HfO2 (space group Pca21), Ti on Hf's site next to interstitial O, charge +1, spin 1/2, about C1 symmetry, nucleus: O with 1 O at 1.31 Å, 1 Ti at 2.05 Å and 1 Hf at 2.25 Å, part of the defect, 1.31 Å from the atom with the most spin; r2SCAN on HSE06 geometries (remark: this charge is never the stable one; the electron may be partly the host's own; in a test radical the isotropic part was over 25% off the all-electron value); ¹⁷O isotropic hyperfine coupling constant: -46.2 MHz; axial component of the ¹⁷O hyperfine tensor, (A∥ − A$_{iso}$)/2: -63.0 MHz
baddeleyite (ZrO$_2$), Ir incorporated on the Zr sublattice, charge 0, spin 1/2, about C1 symmetry, nucleus: O with 1 Ir at 1.98 Å and 2 Zr at 2.08 to 2.11 Å, 1.98 Å from the atom with the most spin; PBEsol on HSE06 geometries; ¹⁷O isotropic hyperfine coupling constant: -2.18 MHz; axial component of the ¹⁷O hyperfine tensor, (A∥ − A$_{iso}$)/2: -4.76 MHz; ¹⁷O C$_Q$: -5.14 MHz; spin density integrated over the atom's Voronoi cell: 0.026 electrons